## HgZn5S6 (P3m1)
r²SCAN results
hole mass (harmonic mean over directions): 0.599 m_e

## GaPO4 (I-4), +3.6% uniaxial strain along [110]
GGA-PBEsol results
remark: doubtful
hole mass (harmonic mean over directions): 4.885 m_e

## AlBNP (P-6m2)
LDA results
hole mass (harmonic mean over directions): 0.194 m_e

## Ge5SiN8 (Pm), +2% biaxial strain in the (100) plane
GGA-PBEsol results
hole mass (harmonic mean over directions): 1.370 m_e
energy relative to the unstrained cell: 10.34 meV/atom
mean in-plane stress, positive in tension: 6.744 GPa

## VCaAsO6 (Cm)
r²SCAN results
remark: doubtful
hole mass (harmonic mean over directions): 6.406 m_e

## ZnPbS2 (P3m1)
rev-vdW-DF2 results
hole mass (harmonic mean over directions): 0.578 m_e

## PAsO4 (Pnma), -3% (100) biaxial strain
rev-vdW-DF2 results
remark: doubtful
hole mass (harmonic mean over directions): 3.125 m_e

## K2ClBr (P4/mmm), P = 3 GPa
GGA-PBE results
hole mass (harmonic mean over directions): 1.254 m_e

## Zn3Mg4O7 (R-3m)
optB88-vdW results
hole mass (harmonic mean over directions): 1.257 m_e

## GaScMgO4 (R3m)
GGA-PBE results
hole mass (harmonic mean over directions): 1.435 m_e

## SrSe (Fm-3m)
LDA results
hole mass (harmonic mean over directions): 0.379 m_e

## Cd2TeSe (Cm), -1.5% [010] uniaxial strain
GGA-PBE results
hole mass (harmonic mean over directions): 0.139 m_e
energy relative to the unstrained cell: 0.991 meV/atom
uniaxial stress, positive in tension: -0.609 GPa

## WMoS4, sheet, uniaxial ΔL/L0 = +3% along the in-plane direction orthogonal to a shortest lattice vector
LAK results
hole mass (harmonic mean over directions): 2.173 m_e

## MoW3S2Se6, sheet, +2% biaxial strain in its plane
GGA-PBE results
remark: doubtful
hole mass (harmonic mean over directions): 0.911 m_e

## BeHgCdTe3 (P3m1)
GGA-PBE results
hole mass (harmonic mean over directions): 0.129 m_e

## Pb2ZrTiO6 (Amm2), +2.25% biaxial strain in the (001) plane, other dimensions held
GGA-PBEsol results
hole mass (harmonic mean over directions): 0.607 m_e
energy relative to the unstrained cell: 12.37 meV/atom
mean in-plane stress, positive in tension: 6.612 GPa

## GeHf5N8 (Pm)
mBJ results
hole mass (harmonic mean over directions): 2.463 m_e

## ZnMgO2 (Ima2), +1.5% [010] uniaxial strain
GGA-PBEsol results
hole mass (harmonic mean over directions): 0.775 m_e
energy relative to the unstrained cell: 0.874 meV/atom
uniaxial stress, positive in tension: 1.643 GPa

## Mo2SeS3, sheet, strained +0.8% along both in-plane axes
GFN1-xTB (tight binding) results
hole mass (harmonic mean over directions): 1.266 m_e
energy relative to the unstrained cell: 1.309 meV/atom
mean in-plane stress, positive in tension: 0.819 N/m

## HfAl2SrO6 (Imm2), +1.6% (001) biaxial strain
GGA-PBE results
hole mass (harmonic mean over directions): 1.226 m_e
energy relative to the unstrained cell: 4.486 meV/atom
mean in-plane stress, positive in tension: 4.409 GPa

## Al3AsSb2 (P3m1), -3% biaxial strain in the (10-10) plane, other dimensions held
GGA-PBEsol results
hole mass (harmonic mean over directions): 0.208 m_e
energy relative to the unstrained cell: 23.16 meV/atom
mean in-plane stress, positive in tension: -4.791 GPa

## Zn3PbS4 (P3m1)
PW91 results
hole mass (harmonic mean over directions): 0.615 m_e

## hexagonal yttria (P-3m1)
GLLB-SC results
hole mass (harmonic mean over directions): 1.114 m_e

## RbLi6BiO6 (R-3m)
mBJ results
remark: doubtful
hole mass (harmonic mean over directions): 1.587 m_e

## GaIn3O6 (R3), +2.4% (11-20) biaxial strain
r2SCAN+rVV10 results
remark: doubtful
hole mass (harmonic mean over directions): 3.166 m_e

## HfZr2TiO8 (Pm), +3% biaxial strain in the (001) plane
GGA-PBE results
hole mass (harmonic mean over directions): 2.633 m_e
energy relative to the unstrained cell: 10.12 meV/atom
mean in-plane stress, positive in tension: 2.649 GPa

## WMoTe4 (C2/m), +3.6% [010] uniaxial strain
LDA results
hole mass (harmonic mean over directions): 1.192 m_e

## rhombohedral double perovskite TaBiBa2O6, +2% (0001) biaxial strain
GGA-PBEsol results
remark: doubtful
hole mass (harmonic mean over directions): 0.435 m_e

## indium(I) iodide, sheet, uniaxial ΔL/L0 = -0.5% along the in-plane direction orthogonal to a shortest lattice vector
GLLB-SC results
remark: doubtful
hole mass (harmonic mean over directions): 0.426 m_e

## Al2PAs (Cm), at the lattice parameters of Ga2PAs
r²SCAN results
hole mass (harmonic mean over directions): 0.312 m_e

## SnSi2O6 (C222)
GGA-PBEsol results
remark: doubtful
hole mass (harmonic mean over directions): 1.918 m_e

## RuTiTe (F-43m), at the lattice parameters of TiFeTe
r²SCAN results
hole mass (harmonic mean over directions): 0.584 m_e
shear modulus (Hill average): 75.07 GPa
Young's modulus (Hill average): 206.1 GPa
elastic constant C11: 371.8 GPa
elastic constant C12: 219.1 GPa